Computed values

Q: What does DFT-r2SCAN give for NaAuC2N2 (R-3) (-1% biaxial strain in the (0001) plane)?
A: The volume per atom is 16.9 Å3/atom.

Task: estimate the SevenNet-l3i5+D3(BJ) (machine-learned potential) result for LaYAl2O6 (R32) (-0.5% uniaxial strain along [0001]).
Answer: energy relative to the unstrained structure 0.266 meV per atom and σ (uniaxial, tension positive) -1.617 GPa

Q: What does SevenNet-0 (machine-learned potential) give for NiCuAl2 (P4/mmm) (remark: doubtful: it relaxed to a cell whose proportions differ from the given one's by over 8%)?
A: The lowest q = 0 optical phonon frequency ν_opt (minus sign if imaginary) is 70.85 1/cm.

Q: What does DFT-PBE give for TiMoSi2 (Pmmm)?
A: The lowest q = 0 optical phonon frequency ν_opt (minus sign if imaginary) is -106.4 1/cm.

Task: estimate the DFT-PBE result for Sn2SiGeO8 (Immm).
Answer: mh* (harmonic average over directions) 1.384 m_0

Task: estimate the EAM (force field) result for Fe2CoCu (P2/m).
Answer: volume per atom 11.6 Å3/atom

Q: What does DFT-PBE give for KMgAs (P4/nmm) (+1.5% equibiaxial strain in (100))?
A: The energy relative to the unstrained structure is 2.232 meV per atom and the average in-plane stress (σxx + σyy)/2 (tensile > 0) is 0.857 GPa.

Task: estimate the PET-OMat-S+D3(BJ) (machine-learned potential) result for HfPtS4 (P2/m) (+2.4% biaxial strain in the (100) plane, other dimensions held).
Answer: energy relative to the unstrained structure 11.60 meV per atom and average in-plane stress (σxx + σyy)/2 (tensile > 0) 3.570 GPa

Task: estimate the DFT-PBEsol result for Th2Zn17-type Th2Co17 (+1.5% strain applied along the [11-20] axis).
Answer: magnetic moment 1.21 μB per atom
Experimentally, unstrained Th2Co17 (Th2Zn17 type, R-3m) has a saturation moment per atom of 1.27 μB (0 K).

Task: estimate the DFT-PBE result for GaAl2N3 (P3m1).
Answer: conduction-band effective mass 0.26 m_0

Task: estimate the DFT-r2SCAN result for LiSbZr2O6 (C2/m) (remark: doubtful).
Answer: mh* (harmonic average over directions) 2.627 m_0

Task: estimate the rSCAN result for AuScF4 (R-3m).
Answer: calculated band gap 0.95 eV

Q: What does GLLB-SC give for Cd3Be3S5Se (P3m1) (-1% uniaxial strain along [0001])?
A: The conduction-band effective mass is 0.28 m_0.

Task: estimate the DFT-PBE result for scandium tantalate (ScTaO4) (Pc) (remark: doubtful: it includes the strain energy of another functional's geometry).
Answer: E_form -3.18 eV/atom

Q: What does DFT (LDA) give for InGa2Sb3 (P3m1)?
A: The VRH shear modulus G is 25.80 GPa, the aggregate Young's modulus Y (VRH) is 66.21 GPa, the C11 is 87.48 GPa, the C12 is 32.96 GPa, the C13 is 30.58 GPa and the C33 is 95.31 GPa.

Q: What does DFT-PBE give for SnSi2 (I4/mmm)?
A: The volume per atom is 19.7 Å3/atom.

Q: What does DFT-PBEsol give for CsBa2AsBr2 (P-6m2)?
A: The VRH shear modulus G is 11.17 GPa, the aggregate Young's modulus Y (VRH) is 28.78 GPa, the C11 is 36.60 GPa, the C12 is 18.43 GPa and the C13 is 12.83 GPa.

Q: What does DFT-PBEsol give for Hf3C2 (P6_3/mmc)?
A: The volume per atom is 14.9 Å3/atom.

Task: estimate the DFT (LDA) result for Mo4S3Se4Te (Cm) (+1.6% strain along [010], no Poisson relaxation).
Answer: calculated band gap 0.46 eV

Q: What does DFT-PBE give for In2BAlN4 (Cm)?
A: The crystal density is 5.572 g/cc, the ⟨dNN⟩ is 1.797 Å, the lattice parameter a is 11.91 Å, the length of lattice vector b is 3.279 Å, the lattice constant c is 5.504 Å and the conventional unit cell angle β is 116.2 °.

Task: estimate the LAK result for SiGe (P-3m1) (+1.5% equibiaxial strain in (0001)).
Answer: calculated band gap 0.64 eV
Experiment gives Si0.5Ge0.5 (alloy, amorphous) an optical gap of 1.45 eV (film, hydrogenated a-Si,Ge:H, about 50 at.% Ge, glow discharge, Tauc plot).

Task: estimate the DFT-PBEsol result for trirutile magnesium tantalate (at a pressure of 4 GPa).
Answer: lattice parameter a 4.692 Å, lattice constant c 9.136 Å, crystal density 7.962 g/cc, ⟨dNN⟩ 1.983 Å, minimum first-shell coordination distance d_min of Ta 1.969 Å and longest Ta–X distance (X = first-shell neighbor) 1.989 Å
As measured, MgTa2O6 (trirutile, P42/mnm) at ambient pressure has a = 4.713, c = 9.187 Å.

Task: estimate the PET-OMAD-S (machine-learned potential) result for CaMg2Bi2 (P-3m1) (+0.5% equibiaxial strain in (0001)).
Answer: lowest q = 0 optical phonon frequency ν_opt (minus sign if imaginary) 57.28 1/cm

Q: What does DFT-r2SCAN give for a sheet of SnMoSe4?
A: The vacuum work function is 5.61 eV.